First-principles data

## SrCaI₄ [P2/m, No. 10], two-dimensional (2D) nanosheet, 2 layers
rev-vdW-DF2 results
E_vac − E_CBM: 2.98 eV